At the PBE+D3(BJ) level, trigonal ZrVS2Se2 [P3m1] shows a net magnetization of 0.17 μB/atom.
In the lab, Ni (fcc, Fm-3m) shows a saturation moment per atom of 0.6 μB. According to r2SCAN meta-GGA, hcp Ni [P63/mmc] (remark: doubtful) has a net magnetization of 0.75 μB/atom.